{"compound": "PtF6 + AlCl3 → PtClF5 + AlCl2F (gas-phase ligand exchange)", "method": "ωB97X-D3(BJ)", "Pt-F distance (reacting bond in the first reactant) [Å]": 1.82, "Pt-F Mayer bond order (reacting bond in the first reactant)": 0.93, "Hirshfeld charge on the Pt in the first reactant [e]": 1.05, "Al-Cl distance (reacting bond in the second reactant) [Å]": 2.07, "Al-Cl Mayer bond order (reacting bond in the second reactant)": 1.27, "Hirshfeld charge on the Al in the second reactant [e]": 0.54}
{"compound": "isolated slab with 6 metal-atom layers built from bulk antipolar Pbca HfO2 in the (001) orientation", "system": "indexed on a 10.0 × 5.2 × 5.0 Å cell, with 2 × (O replaced by 2 F) on each face per 52 Å² cell", "method": "r²SCAN+rVV10", "remark": "not checked against measurements", "mean bond length of F bound to 1 cation (at the surface) [Å]": 1.90, "mean Bader charge of F bound to 1 cation (at the surface) [e]": -0.68, "mean bond length of F bound to 2 cations (at the surface) [Å]": 2.13, "mean Bader charge of F bound to 2 cations (at the surface) [e]": -0.77, "mean bond length of O bound to 3 cations (at the surface) [Å]": 2.10, "mean Bader charge of O bound to 3 cations (at the surface) [e]": -1.30}
{"compound": "Pd2N", "space_group": "Pnnm, No. 58", "method": "rev-vdW-DF2", "remark": "not checked against measurements; counts from a falsely ferromagnetic state of an element; has imaginary modes", "harmonic enthalpy of formation at 298 K (from solid Pd and N2 gas at 1 bar) [eV/atom]": 0.568}
{"compound": "bond cleavage in gaseous MnS2⁻ yielding MnS⁻ and a neutral S atom", "method": "ωB97M-V//ωB97X-D3(BJ)", "remark": "not checked against measurements; spin-contaminated; a ground state's spin is unsure", "dissociation energy at 0 K [eV]": 4.18}
{"compound": "[Ag(C6H4N3)(H2O)](aq)", "system": "linear, singlet, ligand bound by 1 ring N; ligand, in any protonation state: benzotriazole", "method": "B3LYP-D4/C-PCM with no outer waters", "highest harmonic wavenumber [cm-1]": 3812}
{"compound": "copper", "space_group": "Fm-3m, No. 225", "system": "under a constant hydrostatic pressure of 8 GPa, in tension along [100], other stresses relaxed, stress and strain counted from the hydrostatic state", "method": "r2SCAN", "remark": "not checked against measurements; in r2SCAN an instability sets in before the peak", "ideal tensile strength (first peak of the true stress) [GPa]": 35.9, "engineering tensile strain at the peak stress [%]": 40}
{"compound": "amorphous SiO2 with 4.1 OH per nm²", "system": "RuO4 adsorbed on a full inhibitor layer of pivalic acid (bound by tBuCOOH + OH* → C5H9O2* + H2O; 2.8 per nm²), less one molecule per cell,, 1.45 nm² cell", "method": "transition-state theory on r²SCAN+rVV10", "remark": "not checked against measurements; one patch of a glass that a learned potential made; the slab has a lower form; with estimated vibrations", "Arrhenius activation energy of molecular desorption (250 °C) [eV]": 0.45, "log10 of the prefactor of molecular desorption in s⁻¹ (250 °C)": 15.4, "log10 of the rate constant of molecular desorption in s⁻¹ (150 °C)": 10.0, "log10 of the rate constant of molecular desorption in s⁻¹ (250 °C)": 11.1, "log10 of the rate constant of molecular desorption in s⁻¹ (350 °C)": 11.7}
{"compound": "a single Si adatom on bare Si(100), with buckled dimers (p(2×2))", "method": "transition-state theory on rev-vdW-DF2 with r²SCAN+rVV10's prefactor", "remark": "the same calculation in r2SCAN+rVV10 missed its lab check on barriers; the search for paths was incomplete; probably depends on the cell's size", "rate per path of hopping in the easiest direction (25 °C) [s⁻¹]": 2600, "rate per path of hopping in the easiest direction (100 °C) [s⁻¹]": 200000, "rate per path of hopping in the easiest direction (250 °C) [s⁻¹]": 2.9e+07, "rate per path of hopping in the easiest direction (400 °C) [s⁻¹]": 4.5e+08}
{"compound": "zinc oxide", "system": "point defect Ir(Zn)", "method": "HSE06", "distance from the Ir atom to its nearest neighbour, O (charge +3) [Å]": 1.83, "displacement of the Ir atom from the lattice site (charge +3) [Å]": 0.32, "distance from the Ir atom to its nearest neighbour, O (charge +2) [Å]": 1.92, "displacement of the Ir atom from the lattice site (charge +2) [Å]": 0.35, "distance from the Ir atom to its nearest neighbour, O (charge +1) [Å]": 2.01, "displacement of the Ir atom from the lattice site (charge +1) [Å]": 0.31}
{"compound": "the gas-phase dissociation HfF2(NMe2)⁻ → HfF(NMe2)⁻ + F", "method": "ωB97M-V//ωB97X-D3(BJ)", "remark": "not checked against measurements", "dissociation energy at 0 K [eV]": 7.10}
{"compound": "fcc Rh(001)/Rh(001) interface with 6.9 × 10¹⁴ Cl atoms/cm² between the two sides", "system": "listed from the bottom up, close-packed rows parallel", "method": "r2SCAN", "remark": "an idealized interface", "net Bader charge per area of the Cl [e/nm²]": -3.0}
{"compound": "clean Ru(0001) vs. SiOCH modelled as methylated a-SiO2 with 2.8 Si-CH3/nm² and 1.4 OH/nm²", "system": "initial uptake of bis(ethylcyclopentadienyl)ruthenium after the inhibitor iodoethane (100 Pa; a layer with a one-molecule gap in each cell wherever it stays), precursor at 10 Pa", "method": "transition-state theory on rev-vdW-DF2//r²SCAN+rVV10 (no better than guessing on published processes)", "remark": "this method missed its lab check on sticking probabilities; first steps on ideal surfaces, not a film's selectivity; one patch of a glass that a learned potential made; the slab may have a lower form; this approach missed its lab check on selectivity; uptake on Ru(0001) may be too high; uptake on SiOCH may be too high", "log10 of the uptake rate on Ru(0001) over that on SiOCH (250 °C)": 17.8, "log10 of the uptake rate on Ru(0001) over that on SiOCH (350 °C)": 15.0}
{"compound": "sinoite (disilicon dinitride oxide)", "system": "V(N)–O(N) pair, charge -1, spin 1/2, about C1 symmetry, nucleus: Si with 1 O at 1.70 Å, 1 N at 1.88 Å and 2 Si at 2.25 to 2.36 Å, with the most spin", "method": "DD-PBE0 on HSE06 geometries", "remark": "the isotropic part lacks core polarization", "isotropic ²⁹Si hyperfine coupling a [MHz]": -465, "axial ²⁹Si hyperfine coupling b (A∥ = a + 2b) [MHz]": -25.1}
{"compound": "amorphous InGaZnO4 (cooled at 270 K/ps)", "system": "O atom (bonded to 1 In and 2 Ga; 3.05 Å from the defect) at interstitial H (charge -1; as a hydroxyl; nearest metals In at 2.6 Å, In at 2.7 Å, Ga at 2.8 Å, In at 2.8 Å and In at 3.0 Å)", "method": "r2SCAN", "remark": "such values missed their lab check; a learned potential made the glass; metals trap two of the electrons, and in HSE06 such forms are almost never as stable as charge +1; includes a lasting rearrangement of the glass", "quadrupole coupling C_Q of ¹⁷O [MHz]": 5.14, "field-gradient asymmetry η": 0.49}
{"compound": "indium bismuthide", "space_group": "P4/nmm, No. 129", "method": "PBEsol + Boltzmann transport with electron-phonon scattering", "remark": "the same calculation in r2SCAN missed its lab check on Hall coefficients for a constant mean free path; without dispersion, so weakly bound layers or chains may lie too far apart; the functionals disagree on the Hall coefficient's sign", "ordinary weak-field Hall coefficient at 295 K (negative if electron-like) (field along a) [×10⁻¹⁰ m³/C]": 3.82, "ordinary weak-field Hall coefficient at 295 K (negative if electron-like) (field along c) [×10⁻¹⁰ m³/C]": -1.89, "ordinary weak-field Hall coefficient at 295 K (negative if electron-like) (averaged over directions) [×10⁻¹⁰ m³/C]": 1.92, "phonon-limited Hall mobility at 295 K (from the means over directions) [cm²/(V s)]": 6.9}
{"compound": "interstitial O in amorphous In-Ga-Zn oxide (In:Ga:Zn = 1:3:2)", "system": "at a site where it rests at charge 0 as a peroxide ion, with O bonded to Zn at 1.98 Å, Zn at 2.07 Å, and O bonded to Ga at 1.85 Å, Ga at 2.13 Å", "method": "DD-PBE0", "remark": "a learned potential made the glass; not checked against measurements, and a related check on crystals missed; a single hole may be bound too weakly; one site in one model; includes a lasting rearrangement of the glass", "transition level below conduction band (0/-1) [eV]": 1.35, "transition level below conduction band (-1/-2) [eV]": 1.91, "transition level above valence band (0/-1) [eV]": 2.72, "transition level above valence band (-1/-2) [eV]": 2.16}
{"compound": "gas-phase reaction Te(NHtBu)2 → Te(NH2)(NHtBu) + Me2C=CH2", "method": "transition-state theory on CCSD(T)//PBE0-D3(BJ)", "remark": "not checked against measurements", "log10 of the high-pressure rate constant in s⁻¹ (200 °C)": -16.2, "log10 of the high-pressure rate constant in s⁻¹ (300 °C)": -11.0, "log10 of the high-pressure rate constant in s⁻¹ (400 °C)": -7.4}
{"compound": "Ir(cod)Cp adsorbed on Ir(211)", "system": "cod: 1,5-cyclooctadiene", "method": "detailed balance with unit sticking on optB88-vdW//rev-vdW-DF2", "remark": "the same calculation in rev-vdW-DF2 missed its lab check on binding energies", "log10 of the desorption rate constant in s⁻¹ (200 °C)": -5.1, "log10 of the desorption rate constant in s⁻¹ (300 °C)": -1.0, "log10 of the desorption rate constant in s⁻¹ (400 °C)": 1.8}
{"compound": "surface-bound SiCl2CH3 on (210)-oriented TiSi (silicon termination, axial lengths b < c < a)", "method": "rev-vdW-DF2", "remark": "this method missed its lab check", "formation energy (against CH4(g), SiH4(g), HCl(g) and H2(g)) [eV]": -2.96}
{"compound": "the gas-phase reaction TiCl3(OSiH3) → TiCl2(OSiH3) + Cl", "method": "a collision-limit estimate on ωB97M-V//PBE0-D3(BJ)", "remark": "not checked against measurements", "log10 of an upper bound on the high-pressure rate constant in s⁻¹ (200 °C)": -22.3, "log10 of an upper bound on the high-pressure rate constant in s⁻¹ (300 °C)": -15.3, "log10 of an upper bound on the high-pressure rate constant in s⁻¹ (400 °C)": -10.4}
{"compound": "gaseous TiCl4(SMe2)", "system": "name: tetrachloro(dimethyl sulfide)titanium", "method": "ωB97M-V without VV10//ωB97X-D3(BJ)", "remark": "not checked against measurements", "mean static electronic polarizability [Å³]": 21.5}
{"compound": "substitutional I at the Si site 2.6 Å below the Si-terminated (011) surface of MnP-type RhSi", "system": "axes b < a < c", "method": "BEEF-vdW on rescaled rev-vdW-DF2 geometries", "remark": "the same calculation in rev-vdW-DF2 missed its lab check on pure metals; reference state: a whole plane shifted sideways, so it may depend on the slab's size", "segregation energy (from the like site 4.2 Å deep, negative if this site is favored) [eV]": 0.44}
{"compound": "reaction Mo(N(CH3)2)* + O* → Mo(CH3NCH2)* + OH* on Mo(111)", "method": "rev-vdW-DF2", "C-H distance in the transition state (breaking bond) [Å]": 1.49, "H-O distance in the transition state (forming bond) [Å]": 1.28, "magnitude of the transition state's imaginary frequency (rigid slab) [cm-1]": 1464, "net Bader charge on the adsorbate in the transition state [e]": -1.22, "zero-point correction to the forward barrier [eV]": -0.16}
{"compound": "amorphous In-Zn-O with In:Zn = 1:1", "system": "90 O atoms, defect-free, quenched sample 3", "method": "LAK on r²SCAN geometries", "remark": "such values missed their lab check; a learned potential made the glass", "mean size of the quadrupole coupling C_Q of ¹⁷O (over all) [MHz]": 2.36, "mean size of the quadrupole coupling C_Q of ¹⁷O (over the 8 bonded to 3 metals) [MHz]": 3.24, "mean size of the quadrupole coupling C_Q of ¹⁷O (over the 79 bonded to 4 metals) [MHz]": 2.25, "mean size of the quadrupole coupling C_Q of ¹⁷O (over the 3 bonded to 5 metals) [MHz]": 3.09}
{"compound": "TiF4 + Si2H6 → TiHF3 + SiH3SiH2F (gas-phase ligand exchange)", "method": "PW6B95-D3(BJ)//ωB97X-D3(BJ)", "remark": "not checked against measurements", "activation enthalpy at 298 K (from separated reactants, singlet path) [kJ/mol]": 100.9}
{"compound": "gaseous W(CO)3(N2)⁺", "system": "doublet, cation of: tricarbonyl(dinitrogen)tungsten", "method": "r²SCAN-D4//ωB97X-D3(BJ)", "electronic energy of the quartet relative to the doublet [eV]": 0.49}
{"compound": "amorphous In-Ga-Zn oxide (In:Ga:Zn = 3:2:1)", "system": "O atom (bonded to 3 In and 1 Zn at 1.94 to 2.41 Å), defect-free, quenched sample 2", "method": "LAK on r²SCAN geometries", "remark": "such values missed their lab check; a learned potential made the glass", "quadrupole coupling C_Q of ¹⁷O [MHz]": 2.27}
{"compound": "(0001) surface of β-Si3N4 bearing 6.0 NH2 and 6.0 NH per square nanometer", "system": "band of the O-C stretch of CH3 bonded to O (one mode per cell) at the reacting site after the step N-H* + Hf(MeCp)2Me(OMe) → N-Hf(MeCp)2(OMe)* + CH4, 1.5 nm² cell", "method": "rev-vdW-DF2", "remark": "not checked against measurements; the product may have lower forms", "infrared intensity (per cell, field normal to the surface) [km/mol]": 1.3}
{"compound": "thin-film AlN(0001) capacitor (wurtzite phase, SrO-terminated SrNbO3(001) electrodes, short-circuited)", "system": "8 cation planes thick, cubic perovskite SrNbO3 strained to fit the film, abrupt single-domain model", "method": "spin-polarized r²SCAN+rVV10 on geometries relaxed without spin", "remark": "the same calculation in HSE06 missed its lab check; the electrode is strained by up to 5.7%; an electrode reconstructed; sensitive to spin", "electron barrier (interface that the polarization points away from) [eV]": 3.83, "electron barrier (interface that the polarization points toward) [eV]": 0.46, "hole barrier (interface that the polarization points away from) [eV]": 1.00, "hole barrier (interface that the polarization points toward) [eV]": 4.36}
{"compound": "product complex of the gas-phase protolysis Ni(CH2CHCH2)Cp + HCOOH → Ni(HCOO)Cp + CH3CHCH2", "system": "singlet", "method": "ωB97M-V//ωB97X-D3(BJ)", "remark": "not checked against measurements", "enthalpy at 298 K relative to the separated reactants [kJ/mol]": -57.8}
{"compound": "GaN (wurtzite), Sc content 33.3% of all cation sites, Sc in alternate (0001) layers only", "system": "stress-free, Ga32Sc16N48 cell", "method": "r²SCAN+rVV10", "density [g/cm³]": 5.101, "effective polar phonon frequency (perpendicular to c) [cm-1]": 536, "effective polar phonon frequency (along c) [cm-1]": 491}
{"compound": "hydroxylated monoclinic ZrO2(-111), with 4.5 bridging OH per nm²", "system": "C atom (in C12H33HfN4; bonded to 3 H and N; one of 4 alike) of reacted Hf(NEtMe)4 (turned into C12H33HfN4 (with H from the slab, on O and Zr)), coverage 0.75 per nm²", "method": "PBEsol ΔSCF on r²SCAN+rVV10 geometries", "remark": "its lab check passed, but had no case like this; other products may be lower", "core-level C 1s binding energy (from the vacuum level of the adsorbate-free surface, calibrated to one measured line) [eV]": 290.23}